Computed values

We ran r²SCAN on HSE06 geometries on B_{N} in boron nitride (BN) [F-43m] (charge +1, spin 1/2, about Cs symmetry, nucleus: B with 4 N at 1.55 to 1.59 Å, 3.85 Å from the atom with the most spin) (remark: the ground state is unsure; in a test radical the isotropic part was over 25% off the all-electron value) and found that its a_iso(¹¹B) is 8.76 MHz and its ¹¹B anisotropic hyperfine constant b (A∥ = a + 2b) is 2.15 MHz.